Simulation summary

Be2S3SeZn2 in Pm
functional: r²SCAN
hole effective mass mh* harmonically averaged over directions: 0.522 mₑ

Cl5Cs2STa in I4mm
functional: N12
remark: doubtful
hole effective mass mh* harmonically averaged over directions: 2.332 mₑ

Rb2KTlI4 (rubidium potassium thallium iodide) in P2/m
functional: GGA-PBEsol
remark: doubtful
hole effective mass mh* harmonically averaged over directions: 1.544 mₑ

In3AlS6 in R3
functional: GGA-PBEsol
hole effective mass mh* harmonically averaged over directions: 0.670 mₑ

Bi2SbScSe2Te4 in Pm
functional: rVV10
hole effective mass mh* harmonically averaged over directions: 0.615 mₑ
isotropic shear modulus μ (Hill approximation): 18.46 GPa
VRH Young's modulus: 46.46 GPa
highest phonon frequency at q = 0 for the cell used in the calculation: 203.2 cm⁻¹
ΔH_mix relative to ScSb3Se2Te4 (Pm) and ScBi3Se2Te4 (Pm): 1.272 meV/atom
Hill-averaged Poisson ratio: 0.259

AgLaF4 (silver lanthanum fluoride) in P4/mmm
functional: DFT-LDA
remark: doubtful
hole effective mass mh* harmonically averaged over directions: 5.317 mₑ

Pb2AlNbO6 (lead aluminum niobium oxide) in Fm-3m
functional: r²SCAN
hole effective mass mh* harmonically averaged over directions: 0.454 mₑ

GeS7SeSn3 in P3m1
functional: r2SCAN+rVV10
hole effective mass mh* harmonically averaged over directions: 0.507 mₑ

Br4CsI2KTe in I-4m2
functional: LAK
hole effective mass mh* harmonically averaged over directions: 0.955 mₑ

BaCa2O3 (barium calcium oxide) in Immm
functional: AM05
remark: doubtful
hole effective mass mh* harmonically averaged over directions: 0.812 mₑ

LiInS2 in I4/mcm
functional: AM05
hole effective mass mh* harmonically averaged over directions: 0.703 mₑ

AlAs2Ga2P in Cm
functional: GGA-PBEsol
hole effective mass mh* harmonically averaged over directions: 0.212 mₑ
isotropic shear modulus μ (Hill approximation): 43.48 GPa
VRH Young's modulus: 109.3 GPa
highest phonon frequency at q = 0 for the cell used in the calculation: 421.4 cm⁻¹
ΔH_mix relative to Ga2AlP3 (Cmc21) and Ga2AlAs3 (Cmc21): 5.922 meV/atom
Hill-averaged Poisson ratio: 0.257

lithium hexafluorotitanate (Li2TiF6) in P-31m
functional: MS2
hole effective mass mh* harmonically averaged over directions: 2.177 mₑ

Sr2AlVO6 (strontium aluminum vanadium oxide) in Fm-3m
functional: MS2
remark: doubtful
hole effective mass mh* harmonically averaged over directions: 1.079 mₑ

BeMgCd2Se4 (beryllium magnesium cadmium selenide) in P-42m
functional: r2SCAN+D3(BJ)
hole effective mass mh* harmonically averaged over directions: 0.412 mₑ

Ba2GeSe4 in Ama2
functional: r²SCAN
remark: doubtful: two programs disagree under PBEsol
hole effective mass mh* harmonically averaged over directions: 0.628 mₑ

Ca4CdTe5 (calcium cadmium telluride) in I4/mmm
functional: r²SCAN
hole effective mass mh* harmonically averaged over directions: 0.437 mₑ

cadmium thioindate (CdIn2S4) in I-4
functional: DFT-LDA
hole effective mass mh* harmonically averaged over directions: 0.338 mₑ
lab value: CdIn2S4 (Fd-3m): hole mass 0.3 m_e

Al6FeHfOs2Ti2 in Imm2
functional: AM05
remark: doubtful
hole effective mass mh* harmonically averaged over directions: 0.656 mₑ

InGaS2 (indium gallium sulfide) in P3m1
functional: rVV10
hole effective mass mh* harmonically averaged over directions: 0.208 mₑ
isotropic shear modulus μ (Hill approximation): 17.91 GPa
VRH Young's modulus: 45.42 GPa
elastic stiffness constant C11: 83.88 GPa
elastic stiffness constant C12: 27.18 GPa

AlGa4P4Sb in Imm2
functional: GGA-PBEsol
hole effective mass mh* harmonically averaged over directions: 0.304 mₑ
isotropic shear modulus μ (Hill approximation): 45.89 GPa
VRH Young's modulus: 114.6 GPa
Hill-averaged Poisson ratio: 0.249
HV (empirical estimate): 6.929 GPa

BiF4O4P3 in P1
functional: r2SCAN+D4
remark: doubtful
hole effective mass mh* harmonically averaged over directions: 1.938 mₑ

At3CsKRb in C2/m
functional: optB88-vdW
hole effective mass mh* harmonically averaged over directions: 0.917 mₑ
ΔH_mix relative to CsK2At3 (P-3m1) and CsRb2At3 (P-3m1): 2.139 meV/atom

Mg2SiGeAs4 in I-4
functional: mBJ+SOC
hole effective mass mh* harmonically averaged over directions: 0.296 mₑ